crystal	symmetry	method	remark	reciprocal of the direction-averaged inverse hole effective mass [m_e]
O12 Pb3 Sr4 Zr1	P$\bar{1}$, #2	r2SCAN	doubtful	1.027